Compound & Space group & Theory & Electron band mass [m0] \\
\hline
ordered Ga$_{0.5}$Al$_{0.5}$P$_{0.5}$Sb$_{0.5}$ & R3m & DFT-r2SCAN & 0.31 \\